PET-OMat-S (machine-learned potential) predicts that ScSbTe3 in Pnma has a cell volume per atom of 34 Å3/atom.
Stillinger-Weber (force field) predicts that Cd3Zn3S4Se2 in Cm has a cell volume per atom of 23 Å3/atom.
r²SCAN predicts that TaCrN in P31m has a cell volume per atom of 11 Å3/atom.
HSE06 predicts that Ag<sub>2</sub>Ga<sub>2</sub>SSe<sub>3</sub> in C2 has a cell volume per atom of 24 Å3/atom.